Crystal & Symmetry & System & Method & Remark & Specific surface energy [J m⁻²] \\
\hline
(100) tetragonal CuPtZr$_4$ surface & I422 & thickness t = 6.6 Å & HSE06 & doubtful: it includes the strain energy of another functional's geometry & 1.85 \\
Pd5Au4Bi & P4/mmm & (110) surface, 4.7 Å film & HISS & doubtful: it includes the strain energy of another functional's geometry & 0.92 \\
KAg2PSe4 (100) surface & #121 & thickness t = 10.3 Å & HISS & doubtful: it includes the strain energy of another functional's geometry & 0.17 \\
Fe2TlS2 & I4/mmm & (100) surface, 5.4 Å film & PBEsol & doubtful & 1.08 \\